Simulation summary

When Ca2CdPSb in Cmc21 (+1% uniaxial strain along [100]) is calculated with GGA-PBEsol, the volume is 26 A^3/atom. When WTi4 in C2/m is calculated with EAM (force field), the volume is 17 A^3/atom.